With r²SCAN, we obtain for LiPaUO6 (space group Pbcn) a r2SCAN high-frequency relative permittivity of 5.93.
With r²SCAN, we obtain for Y3MoN5 (space group Pnma) a net spin moment of 0.0 μB/atom.
With r²SCAN, we obtain for Co2Ga2Ge (space group P-3m1) a density of 8.23 g/cm^3, an E_coh per atom of 3.93 eV/atom and a total DOS at the Fermi energy of 0.594 per eV per atom.
Calculations on In2RuO5 (space group P-3m1) with r²SCAN yield a ΔHf of -1.3 eV/atom.
Calculations on the (321) surface plane of A15 Nb3In with r²SCAN yield a surface energy σ of 2.1 J m⁻².
With r2SCAN+U, we obtain for NiSc2O4 (space group R-3m) (remark: the magnetic order is undecided) a net spin moment of 0.3 μB/atom.
With LAK, we obtain for Ti2RuO6 (space group P21/c) a ΔHf of -2.7 eV/atom.
With PET-OMat, harmonic, on a structure that the potential relaxed and DFT didn't, we obtain for SrCuMn2O5 (space group Pnma) a MLIP-predicted lowest ω_opt(Γ) (< 0 if imaginary) of 78 cm^-1, a highest Γ-point phonon frequency without LO-TO splitting (machine-learning potential) of 618 cm^-1, a lowest phonon frequency at cell-doubling wavevectors from a machine-learning potential (negative if imaginary) of 43 cm^-1, a MLIP minimum phonon frequency ω_min (negative if imaginary, otherwise 0) of 0 cm^-1, a maximum phonon frequency (machine-learning potential) of 619 cm^-1 and a MLIP-predicted mean phonon wavenumber of 307 cm^-1.
Calculations on SrTa2H6 (space group Cc) with r²SCAN yield a mean atomic volume of 10 A^3/atom.
Calculations on YbSc2S4 (space group Pnma) with HSE06 yield a ΔHf of -2.2 eV/atom.
With r²SCAN, we obtain for EuPtTiTe5 (space group P21/m) (remark: the magnetic order is undecided) a highest magnetic moment on any atom of 6.81 Bohr magnetons, a Js of 0.34 T, an abs(P(EF)) of 70 % and a ferromagnetic stabilization energy relative to the lowest competing magnetic order of 0.0 meV per magnetic atom.
Calculations on Mn7Ir5 (space group Pmmm) with r2SCAN with spin-orbit coupling in second variation yield a r2SCAN orbital moment on the atom with the largest magnetic moment of 0.047 Bohr magnetons.
With r²SCAN, we obtain for Au2AgGa (space group I-4) a net spin moment of 0.0 μB/atom.
With HSE06, we obtain for NiN2O2F4 (space group C2/m) a theoretical E_gap of 2.5 eV.
Calculations on Ba2MnAuTe2F3 (space group P-3m1) with r2SCAN+rVV10 yield a ΔHf of -2.4 eV/atom.
With r²SCAN, we obtain for InNbWN4 (space group Cm) a density of 8.52 g/cm^3 and an E_coh per atom of 5.70 eV/atom.